Calculated properties

* PtCu$_4$Ga in P$\bar{3}$m1, trigonal, (10$\bar{1}$0) face, t$_{film}$ = 7.2 Å: DFT-PBEsol DOS within ~0.2 eV of E$_F$ 0.393 states/eV per atom
* CoCu$_3$Al in I4mm, tetragonal, (110) face, t$_{film}$ = 3.8 Å: DFT-PBEsol DOS within ~0.2 eV of E$_F$ 0.531 states/eV per atom, spin polarisation near the Fermi level -25.91 %, largest atomic spin magnetic moment 1.853 Bohr magnetons
* LaPtRhGe$_2$ in P4/nmm, tetragonal: BEEF-vdW DOS within ~0.2 eV of E$_F$ 0.478 states/eV per atom
* ZrRh$_8$Sb$_2$ in Immm, orthorhombic, (001) face, t$_{film}$ = 6.1 Å: SG4 DOS within ~0.2 eV of E$_F$ 1.357 states/eV per atom
* Pt$_5$Al in C2/m, monoclinic, (100) face, t$_{film}$ = 5.7 Å: HISS DOS within ~0.2 eV of E$_F$ 0.430 states/eV per atom
* HfCoAl$_2$, (001) slab, roughly 13 angstroms thick, using the ordered phase's crystallographic axes: DFT-r2SCAN DOS within ~0.2 eV of E$_F$ 0.369 states/eV per atom
* Nb3Se4 in P63/m, (0001) surface, 3.4 Å film: DFT-PBEsol DOS within ~0.2 eV of E$_F$ 0.927 states/eV per atom
* Ba$_4$Zn$_2$In in R$\bar{3}$m, rhombohedral: HISS DOS within ~0.2 eV of E$_F$ 0.735 states/eV per atom
* AgCuSn in F$\bar{4}$3m, cubic, (110) face, t$_{film}$ = 4.3 Å: optB86b-vdW DOS within ~0.2 eV of E$_F$ 0.704 states/eV per atom
* Ti4TaFe5 in P4/mmm: DFT-PBEsol DOS within ~0.2 eV of E$_F$ 0.564 states/eV per atom, Hill-averaged shear modulus G$_H$ 88.59 GPa, modulus of elasticity (Hill average) 233.4 GPa, elastic stiffness coefficient c$_{11}$ 370.1 GPa, elastic stiffness coefficient c$_{12}$ 109.1 GPa, elastic stiffness coefficient c$_{13}$ 150.4 GPa
* Y$_2$PdAuAl$_4$ in Amm2, orthorhombic, (010) face, t$_{film}$ = 4.3 Å: DFT-PBEsol DOS within ~0.2 eV of E$_F$ 0.750 states/eV per atom
* LaPtGe3 in P2/m, (100) surface, 8.5 Å film: DFT-HSE06 DOS within ~0.2 eV of E$_F$ 0.358 states/eV per atom
* Co2NiCu2 in I4mm: DFT-HSE06 (remark: doubtful: the cells may be in different spin or electronic states, so their differences needn't come from the stated change) DOS within ~0.2 eV of E$_F$ 0.266 states/eV per atom, spin polarisation near the Fermi level -21.87 %, largest atomic spin magnetic moment 2.120 Bohr magnetons
* Mg$_3$Ru in I4/mmm, tetragonal: HISS DOS within ~0.2 eV of E$_F$ 0.415 states/eV per atom
* Hf$_2$Co$_3$Al in P6$_3$/mmc, hexagonal, (10$\bar{1}$0) face, t$_{film}$ = 13.0 Å: DFT-PBEsol DOS within ~0.2 eV of E$_F$ 0.951 states/eV per atom
* Zr$_3$Ir$_2$PdAl$_3$ in P$\bar{6}$2m, hexagonal, (10$\bar{1}$0) face, t$_{film}$ = 6.2 Å: DFT-HSE06 DOS within ~0.2 eV of E$_F$ 0.682 states/eV per atom
* Pd$_4$Au$_3$ in Immm, orthorhombic, (010) face, t$_{film}$ = 5.9 Å: HISS DOS within ~0.2 eV of E$_F$ 0.397 states/eV per atom
* YNiSiN, (100) film, about 7 Å thick (on the ordered crystal's own axes), with Fe for the outermost Ni: DFT-r2SCAN DOS within ~0.2 eV of E$_F$ 0.306 states/eV per atom, spin polarisation near the Fermi level 37.61 %, largest atomic spin magnetic moment 2.435 Bohr magnetons
* SnGe2 in I41/amd: DFT-PBEsol DOS within ~0.2 eV of E$_F$ 0.085 states/eV per atom
* IrCoCuAl in F$\bar{4}$3m, cubic, (110) face, t$_{film}$ = 6.2 Å: DFT-HSE06 DOS within ~0.2 eV of E$_F$ 0.295 states/eV per atom, spin polarisation near the Fermi level -7.29 %, largest atomic spin magnetic moment 1.933 Bohr magnetons
* Ca3Pt4Ga2 in C2/m, (001) surface, 16.9 Å film: DFT-r2SCAN (remark: doubtful) DOS within ~0.2 eV of E$_F$ 0.422 states/eV per atom
* PuOs2Si2 in I4/mmm, (100) surface, 6.1 Å film: DFT (LDA) DOS within ~0.2 eV of E$_F$ 2.413 states/eV per atom, spin polarisation near the Fermi level 73.97 %, largest atomic spin magnetic moment 4.986 Bohr magnetons
* Sr2MgAu, (110) film, about 8 Å thick (on the ordered crystal's own axes), with Pt for the outermost Au: WC (remark: doubtful) DOS within ~0.2 eV of E$_F$ 0.699 states/eV per atom
* YPd$_2$Sn, (110) slab, film thickness ~7 Å: DFT-r2SCAN DOS within ~0.2 eV of E$_F$ 0.383 states/eV per atom